Computed values

We ran r2SCAN on Sr2BiAlO6 [P21/c, no. 14] and found that its single-crystal elastic constant C46 is 4.8 GPa.

We ran r2SCAN on Ti5Ta5Si6 [Amm2, no. 38] and found that its real part of the dielectric function at 633 nm is 7.9 and its ε_2 at 633 nm is 25.

We ran r²SCAN+U on Li2NiZrO4 [I-4m2, no. 119] and found that its electric field gradient V_zz at Ni is 0.93 ×10²¹ V/m², its electric field gradient asymmetry η at the nickel nucleus is 0.00, its Ni quadrupolar coupling constant C_Q (absolute value) is 3.63 MHz, its highest ν_NQR(Ni) is 1.82 MHz, its electric field gradient V_zz at Zr is -7.13 ×10²¹ V/m² and its electric field gradient asymmetry η at the zirconium nucleus is 0.00.

We ran r2SCAN on LaPdGaAl2 [Imm2, no. 44] and found that its resistivity × MFP, worst axis is 16.1 ×10⁻¹⁶ Ω m².

We ran r2SCAN on Mg2RuRhAs2 [Ibam, no. 72] and found that its As quadrupolar coupling constant C_Q (absolute value) is 91.6 MHz and its highest ν_NQR(As) is 45.9 MHz.

We ran r2SCAN on YTaSi [P4/nmm, no. 129] and found that its net magnetic moment μ is 0.22 μB per atom.

When MnRh3Ga2 [P-3m1, no. 164] is calculated with r2SCAN, the K_0 is 202 GPa.

We ran r2SCAN on LaIrBN [P4/nmm, no. 129] and found that its shortest B–N bond length is 1.49 Å, its shortest Ir–B bond length is 2.22 Å and its shortest La–N bond length is 2.50 Å.

We ran r2SCAN on Ca2LaSc [P4mm] and found that its real part of the dielectric function at 633 nm is -9.0 and its ε_2 at 633 nm is 12.

We ran r²SCAN+rVV10 on CaSc2Te4 [P2/m, no. 10] and found that its electron effective mass along b is 0.29 m0, its effective electron mass m*_e (∥ [101]) is 0.36 m0 and its electron mass 2° off the [10−1] direction is 4.0 m0.

We ran r2SCAN on PbGe(PO4)2 [C2/m, no. 12] and found that its energy separation between the two highest valence bands is 0.17 eV.

We ran r2SCAN on BaMg3Pt [Pm-3m, no. 221] and found that its ħω_p is 3.32 eV, its root mean square (RMS) electron velocity on the Fermi surface is 5.05 ×10⁵ m/s, its electrical resistivity times electron MFP is 25.7 ×10⁻¹⁶ Ω m² and its transport spin polarisation is 16 %.

We ran r²SCAN+rVV10 shifted to the HSE06 gap on YPSe2S2 [P-1, no. 2] and found that its zero-frequency electronic refractive index is 2.39, its ε_inf is 5.72, its real part of the complex refractive index at 589 nm is 2.55, its birefringence Δn at long wavelengths is 0.193, its Δn at 589 nm is 0.254 and its direct absorption onset at α = 1 μm⁻¹ is 2.59 eV.

We ran r2SCAN on AlGeF5 [Immm] and found that its hull distance is 133 meV/atom, its cohesive energy per atom is 4.71 eV per atom and its density ρ is 3.47 g/cm3.

When MgAu8In2 [Immm, no. 71] is calculated with r2SCAN, the volume is 18.9 Å³/atom.

We ran r²SCAN+rVV10 on Ra2Ag3CuSn2S8 [P1, no. 1] and found that its volume is 25.4 Å³/atom.